compound; system; theory; remark; result
α-cristobalite-type SiO₂(101) with a surface fluorine concentration of 4.9 × 10¹⁸ atoms m⁻²; "C atom (bonded to 3 H and N; one of 2 alike) of intact adsorbed HNMe2, coverage 0.61 per nm²"; r2SCAN ΔSCF on r2SCAN+rVV10 geometries; not checked against measurements; "core-level C 1s binding-energy shift (relative to C bonded to 3 H and N in gaseous HNMe2) 0.94 eV; initial-state part of the C 1s shift (relative to C bonded to 3 H and N in gaseous HNMe2) 1.72 eV; final-state (screening) part of the C 1s shift (relative to C bonded to 3 H and N in gaseous HNMe2) -0.78 eV"
Ru(0001) with one hcp-bound O atom per four top-layer Ru atoms (2×2 periodicity); "C atom (bonded to H, 2 C and Pt; one of 2 alike) of intact adsorbed Pt(MeCp)Me3, coverage 0.99 per nm²"; RPBE ΔSCF on r2SCAN+rVV10 geometries; "not checked against measurements; partly dissociated, with a bond stretched by over 18%"; core-level C 1s binding-energy shift (relative to C bonded to H, 2 C and Pt in gaseous Pt(MeCp)Me3, 1.43, 1.43 and 2.33 Å from its heavy neighbours, after adding the adsorbate-free surface's work function) -0.85 eV
amorphous Al2O3 with 7.2 OH per nm²; "C atom (bonded to 3 H and N; one of 6 alike) of intact adsorbed Al(NMe2)3, coverage 0.90 per nm²"; HSE06 ΔSCF on r2SCAN+rVV10 geometries; "not checked against measurements; one small patch, and a learned potential made the glass; the surface is metastable, as it has a lower form; at best metastable, as a reacted form is lower; a bond of the surface opens"; C 1s core-level shift (CLS) with respect to carbon bonded to 3 H and one N in the free tris(dimethylamido)aluminium molecule -0.33 eV
bare Mo(110) slab; "C atom (bonded to H, 2 C and Hf; C-C 1.42 to 1.47 Å, C-Hf 2.47 Å) of intact adsorbed HfCp2Me2, coverage 0.89 per nm²"; r2SCAN ΔSCF on r2SCAN+rVV10 geometries; "not checked against measurements; partly dissociated, with a bond stretched by over 18%; at best metastable, as a reacted form is lower"; "core-level C 1s binding-energy shift (relative to C bonded to H, 2 C and Hf in gaseous HfCp2Me2, after adding the adsorbate-free surface's work function) -1.45 eV; initial-state part of the C 1s shift (relative to C bonded to H, 2 C and Hf in gaseous HfCp2Me2, after adding the adsorbate-free surface's work function) 0.99 eV; final-state (screening) part of the C 1s shift (relative to C bonded to H, 2 C and Hf in gaseous HfCp2Me2, after adding the adsorbate-free surface's work function) -2.44 eV"